r2SCAN+rVV10 predicts that EuCd2Sb2 [P-3m1] has a total solar absorptance of an opaque surface of 60 %, a VLT (10 nm film) of 27 %, a hyperbolic bandwidth of 0.00 eV and a mean ε2 over 800–2500 nm (interband only, no Drude term) of 6.2. r²SCAN predicts that Al₂PdTa [No. 123] has a real permittivity ε′ at 633 nm of 2.4 and an imaginary part of the relative permittivity at 633 nm of 21. r²SCAN predicts that ZrHf₂Sc₂ [No. 166] has a worst-axis ρ0λ of 31.8 ×10⁻¹⁶ Ω m². r²SCAN gives Pd₆TiMg [No. 123] an orbital-resolved DOS at EF for Ti 3d (eV⁻¹ per Ti atom) of 0.95 and an orbital-resolved DOS at EF for Pd 4d (eV⁻¹ per Pd atom) of 0.67.